InGaZnO4:Ti (R3m, 11.1% substitution on the Zn site, [Ti] = 1.4×10²¹ cm⁻³), Ga and Zn on separate crystal planes, periodically arranged neutral dopants, cell fixed to the undoped r2SCAN one, spin-orbit interaction omitted; HSE06 on r2SCAN geometries (remark: not checked against measurements; one dopant per cell can't show mixed charge states); number of free electrons per dopant 1
a-GaZnO (Ga:Zn = 1:1), O atom (neighbours Ga at 1.86 Å (which has 4 O), Ga at 1.88 Å (3 O), Zn at 1.96 Å (4 O); 3.07 Å from the defect) at an O vacancy (charge +1; the missing O was bonded to 2 Ga and 1 Zn; nearest metals Ga at 1.8 Å, Zn at 2.5 Å, Ga at 2.7 Å, Zn at 3.6 Å and Ga at 3.7 Å); DFT-r2SCAN (remark: a learned potential made the glass; this form is never the stable one in HSE06); net s spin on the atom (in its PAW sphere) 0.008 electrons; net p spin on the atom (in its PAW sphere) 0.054 electrons
(001) rs-MgO/rs-CaO SL, 2 + 2 cation planes per period, cell relaxed to zero stress, P4/nmm; DD-PBE0 on r2SCAN+rVV10 geometries (remark: not checked against measurements); calculated band gap 6.66 eV
molybdenum nitride Mo2N (space group I41/amd, tetragonal), freestanding (001) thin film (t = 0.4 nm), number of atomic layers N = 6; RPBE on rescaled r2SCAN geometries (remark: not checked against measurements); excess energy over the bulk crystal (0 K) 0.476 eV/atom; excess energy per nominal surface area (0 K) 1.25 J/m²
RhAl intermetallic (space group Pm-3m, cubic), rhodium-on-aluminum-site plus aluminum monovacancy pair; RPBE (remark: the same calculation in r2SCAN missed its lab check on diffusion in compounds); migration barrier 1.82 eV; activation energy of diffusion, formation plus migration (stoichiometric crystal at 300 °C) 5.06 eV
gas-phase reaction MoCl5 + cyclo[CH2SiH2CH2SiH2] → Mo(CH2SiH2CH2SiH2Cl)Cl4, second reactant: a molecular model of a carbosilane ring of two Si; surface modeled: a low-k organosilicate; transition-state theory with Eckart tunneling on PBE0-D3(BJ)//ωB97X-D3(BJ) (ωB97X-V for some structures) (remark: not checked against measurements); log10 of the rate constant in cm³ molecule⁻¹ s⁻¹ (100 °C, high-pressure limit) -25.8; log10 of the rate constant in cm³ molecule⁻¹ s⁻¹ (200 °C, high-pressure limit) -23.6; log10 of the rate constant in cm³ molecule⁻¹ s⁻¹ (300 °C, high-pressure limit) -22.2; log10 of the rate constant in cm³ molecule⁻¹ s⁻¹ (400 °C, high-pressure limit) -21.1
vanadium silicide VSi2 (space group P6222, hexagonal), (11-21) face, outer planes as cut: VSi2/Si/VSi/VSi2 at depths of 0.0/1.4/1.5/1.8 Å; RPBE//rev-vdW-DF2 (remark: not checked against measurements); work function 4.31 eV; vs experiment: VSi2 (P6222): work function 3.2 eV (298 K)
bare Mo(110) slab, C atom (in C6H5S; bonded to H and 2 C, and to Mo of the surface; C-C 1.43 to 1.44 Å, C-surface Mo 2.55 Å; one of 2 alike) of reacted PhSH (split into C6H5S (on Mo) and H (on Mo)), 0.89 nm⁻² coverage; r2SCAN ΔSCF on r2SCAN+rVV10 geometries (remark: its lab check passed, but had no case like this; other products may be lower); core-level C 1s binding energy (from the Fermi level, calibrated to one measured line) 284.68 eV
slab model of the orthorhombic Pca21 Hf0.5Zr0.5O2 (100) surface (free-standing, 6 cation layers), polar axis c, Hf and Zr in alternate planes, 1×2 cell, bare, doped with 1 Sr for Hf and 1 O vacancy per 51 Å² cell, dopants in the outermost cation layer at the face with the lower vacuum level before doping; one-shot HSE06 on r2SCAN+rVV10 orbitals and geometries (remark: not checked against measurements; the k-mesh can miss a band edge); ionisation energy (face with the higher vacuum level before doping) 8.36 eV; ionisation energy (face with the lower vacuum level before doping) 6.99 eV; electron affinity (face with the higher vacuum level before doping) 3.37 eV; electron affinity (face with the lower vacuum level before doping) 1.99 eV; calculated band gap (counting any surface states) 4.99 eV
polar orthorhombic (Pca21) Hf0.5Zr0.5O2 with Gd on 6.25% of the cation sites and compensating vacancies on 1.56% of the O sites, (111) film at -3% biaxial strain, one quasi-random Hf15Zr15Gd2O63 cell, single domain, axis 1 the long one and 3 along the polarization as counted from fluorite; DFT-PBEsol (remark: not checked against measurements); piezoelectric constant e33 -2.29 C/m²; piezoelectric constant e31 -0.51 C/m²; piezoelectric constant e32 -1.88 C/m²; piezoelectric constant e15 -0.03 C/m²; piezoelectric constant e24 0.93 C/m²
amorphous-phase Ga2O3, O atom (bonded to 3 Ga; 2.65 Å from the defect) (the highest in coupling of 3 such) at an O vacancy holding two H (charge +2; as one H on metal and a hydroxyl; the missing O was bonded to 3 Ga; nearest metals Ga at 1.8 Å, Ga at 1.9 Å, Ga at 2.4 Å, Ga at 3.1 Å and Ga at 3.5 Å); DFT-r2SCAN (remark: such values missed their lab check; a learned potential made the glass); quadrupole coupling C_Q of ¹⁷O 5.09 MHz; field-gradient asymmetry η 0.31
wurtzite AlN (space group P63mc), interstitial Si, charge +4, no free-carrier scattering, 1e20 defects/cm³; r2SCAN + T-matrix and Boltzmann transport (remark: this method missed its lab check on dopants that give free carriers; the defect's scattering is probably a little low; rough, as an atom is too loosely held to be harmonic); mean phonon-defect scattering rate (2 THz) 210 ns⁻¹; mean phonon-defect scattering rate (3 THz) 11 ns⁻¹; mean phonon-defect scattering rate (4 THz) 140 ns⁻¹; mean phonon-defect scattering rate (6 THz) 160 ns⁻¹; mean phonon-defect scattering rate (8 THz) 190 ns⁻¹; mean phonon-defect scattering rate (12 THz) 290 ns⁻¹
O-site N dopant in low-density a-InGaZnO4 (5.53 g/cc), O site originally coordinated by two Ga at 1.81 and 1.90 Å and one In at 2.14 Å; HISS (remark: a learned potential made the glass; not checked against measurements, and a related check on crystals missed; a single hole may be bound too weakly; one site in one model); transition level below conduction band (+1/0) 1.98 eV; transition level below conduction band (0/-1) 0.77 eV; transition level above valence band (+1/0) 1.44 eV; transition level above valence band (0/-1) 2.64 eV
gas-phase elimination of an atomic fluorine anion from SiH2FCl⁻ to leave SiH2Cl; ωB97M-V//ωB97X-D3(BJ) (remark: not checked against measurements; the ion is at best metastable); dissociation energy at 0 K 3.06 eV
SiO2/Si(001) (model 2), Si atom (bonded to 1 F at 1.58 Å and 3 O at 1.60 to 1.62 Å; bonded to the added F; 2.5 Å into the amorphous SiO2 from the interface) at an O vacancy with added 2 F (charge 0; 0.4 Å into the amorphous SiO2 from the interface) in a stack; r2SCAN ΔSCF on HSE06 geometries (remark: atoms' shifts narrowly missed their lab check; one small model of the interface; the frozen core made Si's shifts 12% too large in test molecules); core-level Si 2p binding-energy shift (relative to the same atom without the defect) 0.43 eV
interstitial K in amorphous TiO2, charge state +1, EF at midgap, averaged over the lowest-energy site of each cell; HSE06 on r2SCAN geometries (remark: not checked against measurements; a learned potential made the glass); solution energy (against a free K atom) -4.01 eV
OH⁻-induced gallium–nitrogen bond scission in [Ga(OH)3–NH2]⁻(aq) (a molecular model of GaN under basic conditions), microsolvated by 3 additional H2O, c(etchant) = 1 mol/L, bond hydrolysis; B3LYP-D4/C-PCM (remark: this method missed its lab check; continuum solvation is poor at so high a charge; the metal has fewer neighbors than in many solids, so may react far more easily than its film; the metal may hold too few waters; ωB97M-V's barriers on metals are below measured ones); Gibbs energy rise at 25 °C (between the two points that set ωB97M-V's barrier) 14.0 kJ/mol
RhSi(010) (MnP structure type) with a single Cl atom adsorbed per surface supercell, surface cell area 142 Å²; PBEsol + Boltzmann transport (remark: the same calculation in r2SCAN missed its lab check on pure metals); diffuseness 1 - p of electron scattering (share of drift momentum lost, 0 if specular) 0.744; added resistivity times thickness per surface of a thick film (averaged over current directions) 142.61 μΩ cm nm; added resistivity times thickness per surface of a thick film (current along [100]) 235.23 μΩ cm nm; added resistivity times thickness per surface of a thick film (current along [001]) 49.99 μΩ cm nm; diffuse-scattering cross-section per defect 1.6 Å²; rise in resistivity times thickness over the clean surface's, scaled to one defect per nm² 3.01 μΩ cm nm
amorphous In-Ga-Zn-O (In:Ga:Zn = 1:3:6), Zn atom (bonded to 4 O; 3.30 Å from the defect) at an O vacancy holding two H (charge 0; as two H on metals; the missing O was bonded to 1 Ga and 3 Zn; nearest metals Zn at 2.0 Å, Zn at 2.1 Å, Ga at 2.6 Å, Zn at 2.8 Å and Zn at 3.3 Å); DFT-r2SCAN (remark: such values missed their lab check; a learned potential made the glass); quadrupole coupling C_Q of ⁶⁷Zn 27.2 MHz; field-gradient asymmetry η 0.30
gas-phase dissociative electron attachment e⁻ + n-C3F7OCH3 → CH3OCFCF2CF3 + F⁻, parent molecule: heptafluoropropyl methyl ether; ωB97M-V//ωB97X-D3(BJ) (remark: not checked against measurements); thermochemical threshold energy at 0 K 1.84 eV
LaNi2Si2 (space group I4/mmm), r2SCAN structure; LAK; product ρλ of resistivity and mean free path (constant mean free path, along a) 12.1 ×10⁻¹⁶ Ω m²; product ρλ of resistivity and mean free path (constant mean free path, along c) 10.5 ×10⁻¹⁶ Ω m²; product ρλ of resistivity and mean free path (constant mean free path, from the conductivity's mean over directions) 11.5 ×10⁻¹⁶ Ω m²
N occupying the oxygen site in amorphous 3:1:2 In-Ga-Zn oxide, O site, originally CN = 4 with r(O–In) = 2.08, 2.16, 2.20, 2.28 Å; DFT-r2SCAN (remark: a learned potential made the glass; not checked against measurements, and a related check on crystals missed; a single hole may be bound too weakly; one site in one model); transition level below conduction band (+1/0) 1.03 eV; transition level below conduction band (0/-1) 0.76 eV; transition level above valence band (+1/0) 0.18 eV; transition level above valence band (0/-1) 0.45 eV
the gas-phase reaction Al(CH3CH(CH2)CH3)2(dmap) → AlH(CH3CH(CH2)CH3)(dmap) + CH3C(CH2)CH3, dmap: 1-dimethylamino-2-propoxide; r2SCAN+rVV10//PBE0-D3(BJ) (remark: the same calculation in ωB97M-V missed its lab check on main-group barriers); activation enthalpy at 298 K (one step) 154.5 kJ/mol
monolayer NbOBr2 in the NbOI2 structure, structural relaxation initialized in a polar state; r2SCAN+rVV10 (remark: not checked against measurements); shortest Nb-O distance (Nb with 6 neighbors) 1.82 Å; longest Nb-O distance (Nb with 6 neighbors) 2.05 Å; shortest Nb-Br distance (Nb with 6 neighbors) 2.59 Å; longest Nb-Br distance (Nb with 6 neighbors) 2.68 Å